{"formula": "M-YTaO4", "case": "molybdenum at the tantalum position, Mo doping level: 25%", "xc": "TASK", "net spin moment of the cell [μB]": 1, "largest spin moment on one atom [μB]": 0.858}
{"formula": "ScHfZr6", "sg": "P-6m2", "case": "neutral zirconium-site vacancy (site 2 of 2), 24-atom simulation cell", "xc": "LDA", "density of states within about 0.4 eV of the Fermi level [states/eV per atom]": 1.166}
{"formula": "Hf5CN4", "sg": "I4/mmm", "case": "neutral nitrogen-site vacancy (site 1 of 2), 50-atom simulation cell", "xc": "PBEsol", "density of states within about 0.4 eV of the Fermi level [states/eV per atom]": 0.270}
{"formula": "BaGeO3", "sg": "P2_12_12_1", "case": "(100)-oriented surface, 6.8 Å thick", "xc": "HSE06", "surface energy [J/m2]": 0.60}
{"formula": "InAl2N3", "sg": "Cc", "xc": "SG4", "calculated smallest direct gap [eV]": 2.014}
{"formula": "ordered PbS0.8Se0.2", "sg": "I4/m", "case": "(100)-oriented surface, 9.4 Å thick", "xc": "HSE12", "ionization potential [eV]": 5.07}
{"formula": "Sc2HfN2", "sg": "R-3m", "case": "yttrium at the scandium position, 1 out of 14", "xc": "PBEsol", "density of states within about 0.4 eV of the Fermi level [states/eV per atom]": 0.544}
{"formula": "SrLaIr", "sg": "P3m1", "case": "neutral lanthanum-on-iridium antisite, 27 atoms per supercell, pure elements as reference", "xc": "PBEsol", "formation energy [eV]": 1.77}
{"formula": "ordered In0.75Al0.25P0.5Sb0.5", "sg": "Fmm2", "xc": "GW (G₀W₀@r2SCAN)", "calculated widest gap near the Fermi level [eV]": 0.685, "calculated gap between filled and empty levels [eV]": 0.685}
{"formula": "PbTe2", "sg": "Pnnm", "case": "(001) surface, 4.7 Å film", "xc": "HISS+SOC", "remark": "doubtful: it includes the strain energy of another functional's geometry", "surface energy [J/m2]": 0.10}
{"formula": "Nb6C3N", "sg": "R3", "case": "neutral Nb vacancy (site 1 of 2), 40-atom cell, from the pure elements", "xc": "PBEsol", "formation energy [eV]": 4.59}
{"formula": "Y2Ti2O5S2", "sg": "I4/mmm", "case": "(101)-oriented surface, 11.1 Å thick", "xc": "HSE06", "mean distance to the nearest neighbour [Å]": 2.107, "distance between the film's outermost nuclei [Å]": 10.09, "shortest distance between two atoms [Å]": 1.780}
{"formula": "Ti4CO5", "sg": "C2/m", "case": "(100)-oriented surface, 18.3 Å thick", "xc": "HISS", "remark": "doubtful: it includes the strain energy of another functional's geometry", "surface energy [J/m2]": 0.76}
{"formula": "Ba2CaTi3F18", "sg": "Immm", "xc": "r2SCAN", "mean distance from Ca to its 6 nearest neighbours [Å]": 2.316}
{"formula": "CuAl2O4 spinel", "case": "iron at the copper position, 1 out of 4", "xc": "HSE06", "density of states within about 0.4 eV of the Fermi level [states/eV per atom]": 0.089, "spin polarisation near the Fermi level [%]": -90.93, "net spin moment of the cell [μB]": 7, "largest spin moment on one atom [μB]": 4.008}
{"formula": "Sn2PtSe6", "sg": "R-3", "case": "sheet, 2 layers", "xc": "LDA", "calculated smallest direct gap [eV]": 1.079}